DFT results

trisilylamine adsorbed on α-cristobalite SiO2(101) with 4.9 single silanols per nm² (coverage 0.61 per nm², intact) was studied in r²SCAN+rVV10, where its net Bader charge on the adsorbate equals 0.03 e and its vacuum level shift on adsorption equals 0.00 eV. An O atom (bonded to 1 Ga and 2 Zn; 2.76 Å from the defect) at interstitial H (charge +1; as a hydroxyl; nearest metals Ga at 2.5 Å, Zn at 2.7 Å, In at 2.9 Å, Ga at 3.0 Å and In at 3.0 Å) in amorphous InGaZnO4 of low density (5.24 g/cm³) was studied in r2SCAN (remark: not checked against measurements; a learned potential made the glass; without the cell's charged background, about 0.2 eV higher per unit of positive charge; with the core hole its sign may differ), where its initial-state O 1s binding-energy shift (relative to its element's mean in the defect-free film) equals -0.02 eV and its initial-state O 1s binding-energy shift (relative to the same atom without the defect) equals 0.13 eV. Within r²SCAN+rVV10, the etch step *NH + HBr(g) → Br (held as an anion, near the surface but with no covalent bond to it) + *NH-H (HBr splitting its H-Br bond) on AlN(10-10), with one NH2 on each top Al and one H on each top N (0.93 nm² cell) (remark: other bonds change too) is found to have a zero-point correction to the reaction energy (from the separated reactants to the product) of 0.16 eV. Interstitial Co (Co_i) in α-alumina (net spin 1 μB at charge 0 and 0 μB at charge -1) was studied in r²SCAN + one-dimensional multiphonon theory with HSE06 coupling (remark: one charge is never the lowest (negative U); a lower electronic state was found; depends on where the coupling is taken; such values missed their lab check badly, and real capture can be far faster), where its direct multiphonon capture cross-section at 300 K (electron capture at charge 0) equals 2.2e-18 cm². Mg on Ru's site at the coherent twin boundary on (10-12) in Ru [P63/mmc] was studied in PBEsol on r²SCAN geometries (remark: not checked against measurements; the reference site may not be converged), where its segregation energy (on the tighter site in the fault plane, negative if bound) equals -0.171 eV and its segregation energy (on the lowest site near the fault, negative if bound) equals -0.497 eV. The reaction InCp → C5H4In* + H* (by C-H scission; InCp = (cyclopentadienyl)indium) on bare Mo(110) (1.12 nm² cell) was studied in rev-vdW-DF2//r²SCAN+rVV10 (remark: r2SCAN+rVV10 missed its lab check on barriers; a higher saddle may lie on the way), where its transition-state energy (relative to the separated reactants) equals -1.99 eV. The reaction N-H* + SiMe3Cl → N-SiMe3* + HCl (first ligand exchange) on beta-Si3N4 (0001) surface, 6.0 NH2/nm² + 6.0 NH/nm² (1.50 nm² cell) was studied in transition-state theory on RPBE//r²SCAN+rVV10 (remark: r2SCAN+rVV10 missed its lab check on barriers), where its log10 of the rate of crossing the barrier in s⁻¹ (from the gas at 1 Torr, per free site, 100 °C) equals -25.0, its log10 of the rate of crossing the barrier in s⁻¹ (from the gas at 1 Torr, per free site, 200 °C) equals -19.9, its log10 of the rate of crossing the barrier in s⁻¹ (from the gas at 1 Torr, per free site, 300 °C) equals -16.5 and its log10 of the rate of crossing the barrier in s⁻¹ (from the gas at 1 Torr, per free site, 400 °C) equals -14.1. Within RPBE//r²SCAN+rVV10, the etch step (*Ge)2(*GeH)GeH + HBr(g) → (*Ge)2GeHBr + *GeH2 (HBr breaking the Ge-Ge dimer bond) on Ge(100)-(2×1), with one H on each dimer atom (1.28 nm² cell) (remark: not checked against measurements) is found to have an adsorption energy before reaction (negative if bound) of 0.07 eV and a reaction energy (from the separated reactants to the product) of -0.24 eV. Within r²SCAN+rVV10, AlHMe2 adsorbed on amorphous HfO2 with 6.7 OH per nm² (coverage 0.84 per nm², intact) (remark: one small patch, and a learned potential made the glass) is found to have a net Bader charge on the adsorbate of 0.12 e and a vacuum level shift on adsorption of 0.31 eV. Within HSE06 on r²SCAN geometries, W-substituted In2O3 (Ia-3, 3.12% of In atoms replaced, dopant density 9.5×10²⁰ cm⁻³) (periodic array of neutral dopants, site beside 6 O, at the undoped r2SCAN lattice, site symmetry 2, no spin-orbit coupling) (remark: not checked against measurements; another form is close in energy, and other methods may prefer it) is found to have a mean energy of the second-lowest majority-spin W d level in the conduction band (above the valence band edge) of 5.37 eV, a bottom of the second-lowest majority-spin W d level in the conduction band (above the valence band edge) of 5.37 eV, a top of the second-lowest majority-spin W d level in the conduction band (above the valence band edge) of 5.38 eV, a filling of the second-lowest majority-spin W d level in the conduction band of 0.0 % and a share on W of the second-lowest majority-spin W d level in the conduction band of 52 %. KZrS2 [R-3m] (r2SCAN structure) was studied in r²SCAN + spin-orbit coupling (remark: the lattice has imaginary phonons at 295 K in one or more functionals), where its product ρλ of resistivity and mean free path (constant mean free path, along a) equals 13.7 ×10⁻¹⁶ Ω m², its product ρλ of resistivity and mean free path (constant mean free path, along c) equals 225 ×10⁻¹⁶ Ω m² and its product ρλ of resistivity and mean free path (constant mean free path, from the conductivity's mean over directions) equals 20.0 ×10⁻¹⁶ Ω m². Within scalar-relativistic r²SCAN, the Cd + Xe system (two neutral atoms in free space) (lowest electronic state found, head-on collision, by centre-of-mass energy) (remark: not checked against measurements) is found to have a distance of closest approach (at 1 eV) of 2.688 Å, a distance of closest approach (at 3 eV) of 2.306 Å, a distance of closest approach (at 10 eV) of 1.911 Å, a distance of closest approach (at 30 eV) of 1.582 Å, a distance of closest approach (at 100 eV) of 1.258 Å and a distance of closest approach (at 300 eV) of 1.000 Å. the wet chemical oxidation of the Ge-Si bond in SiGe (cluster model GeH(GeH3)2-SiH3) by aqueous H2O2 (3 further explicit waters, etchant at 1 mol/L, multistep oxidation) was studied in PBE0-D3(BJ)/SMD//B3LYP-D4 (remark: this method missed its lab check; ωB97M-V's barriers for Ge and SiGe are far above those from measured etch rates), where its Gibbs energy barrier at 25 °C (largest rise from the reactants or any minimum reached first) equals 114.6 kJ/mol and its log10 of the Eyring rate per bond in s⁻¹ (25 °C, 1 mol/L of etchant) equals -7.3. Ca replacing Zr (Ca_Zr) in orthorhombic lead zirconate was studied in HSE06 (remark: the host's gap is unsure), where its transition level above valence band (0/-2) equals 0.69 eV and its transition level below conduction band (0/-2) equals 3.19 eV. Within PBEsol on r²SCAN+rVV10 geometries, a shorted capacitor of polar (Pca21) ZrO2 (001) between Ta-ended TaN(111) electrodes (8 cation planes thick, rock-salt TaN strained to fit the film, abrupt single-domain model, polarization counted from cubic fluorite) (remark: the same calculation in r2SCAN+rVV10 missed its lab check; an electrode reconstructed; includes any change in the interface's bonding) is found to have a change in the electron barrier on polarization switching (pointing away from the electrode minus toward it) of -0.51 eV. Na2In [C2221] (r2SCAN structure, axes a < c < b) was studied in HSE06 (remark: its Fermi surface is small, so slight doping could change this greatly), where its ballistic conductance per area (across the (001) plane) equals 0.0252 ×10¹⁵ S/m², its ballistic conductance per area (across the (100) plane) equals 0.0240 ×10¹⁵ S/m², its ballistic conductance per area (across the (010) plane) equals 0.0190 ×10¹⁵ S/m², its ballistic conductance per area (across the (110) plane) equals 0.0225 ×10¹⁵ S/m², its ballistic conductance per area (across the (101) plane) equals 0.0247 ×10¹⁵ S/m² and its ballistic conductance per area (across the (011) plane) equals 0.0242 ×10¹⁵ S/m². yttrium-doped wurtzite AlN (8.33% of cation sites) ((0001) film at +2% biaxial strain, one quasi-random Al44Y4N48 cell, single domain) was studied in r2SCAN (remark: the same calculation in r2SCAN+rVV10 missed its lab check), where its piezoelectric constant d33,f of a clamped film (along its normal) equals 7.21 pm/V. gaseous Ru(acac)(CO) (name: (acetylacetonato)(carbonyl)ruthenium) was studied in binary-encounter-Bethe (BEB) theory on Hartree-Fock orbitals with an ωB97M-V threshold (remark: not checked against measurements; Hartree-Fock's electronic state may differ from DFT's), where its electron-impact ionization rate coefficient (Maxwellian electrons, kT = 2 eV) equals 6.7e-16 m³/s, its electron-impact ionization rate coefficient (Maxwellian electrons, kT = 3 eV) equals 4.6e-15 m³/s, its electron-impact ionization rate coefficient (Maxwellian electrons, kT = 5 eV) equals 2.7e-14 m³/s and its electron-impact ionization rate coefficient (Maxwellian electrons, kT = 10 eV) equals 1.4e-13 m³/s. Within PBEsol on r²SCAN+rVV10 geometries, Ruddlesden-Popper-type Sr3Ti2O7 with zirconium substituting for 2 of the titanium atoms in 2 formula units (lowest arrangement found, stress-free, space group P21/m, the ideal Ruddlesden-Popper cell's axes a ≤ b) (remark: this method missed its lab check; its symmetry isn't settled) is found to have an optical permittivity along a of 4.89, an optical permittivity along b of 4.89 and an optical permittivity along c of 4.77. gaseous Nb(NtBu)H2⁺ (triplet, rearranged, cation of: (tert-butylimido)dihydridoniobium) was studied in PBE0-D3(BJ)//ωB97X-D3(BJ) (remark: a ground state's spin is unsure), where its electronic energy of the singlet relative to the triplet equals 0.21 eV. Within PBEsol + non-self-consistent spin-orbit coupling on rescaled r²SCAN geometries, tetragonal tantalum phosphide [#109] (remark: not checked against measurements) is found to have a bulk ballistic conductance per area at 300 K (along [100]) of 0.0357 ×10¹⁵ S/m². Within B2GP-PLYP-D3(BJ)//ωB97X-D3(BJ), the polar dissociation of an isolated SiHClI molecule to SiHCl⁺ and I⁻ by electron impact (remark: not checked against measurements) is found to have a thermochemical threshold energy at 0 K of 8.06 eV. An O atom (bonded to 2 In and 2 Zn; to 2 In and 1 Zn without the defect; 2.53 Å from the defect) at interstitial H (charge -1; as a hydroxyl; nearest metals Zn at 2.5 Å, Zn at 2.5 Å, Zn at 2.6 Å, Zn at 2.6 Å and In at 2.7 Å) in a-InZnO (In:Zn = 1:2) was studied in LAK on r²SCAN geometries (remark: such values missed their lab check; a learned potential made the glass; it may ionize in a larger cell; metals trap two of the electrons, and in HSE06 such forms are almost never as stable as charge +1), where its quadrupole coupling C_Q of ¹⁷O equals 2.68 MHz. The reaction SiH3(g) + H* → SiH4(g) (abstraction by a radical) at a surface Si atom at a step's edge on H-covered 4H-SiC(000-1) with bilayer steps (2.62 nm² cell) was studied in rev-vdW-DF2//r²SCAN+rVV10 (remark: r2SCAN+rVV10 missed its lab check on barriers; a barrierless path may exist), where its activation barrier (from the adsorbed state) equals 0.09 eV, its transition-state energy (relative to the separated reactants) equals -0.16 eV, its reverse barrier (from the adsorbed products) equals 0.19 eV and its overall barrier (largest rise from any state to a later one, desorption included) equals 0.21 eV.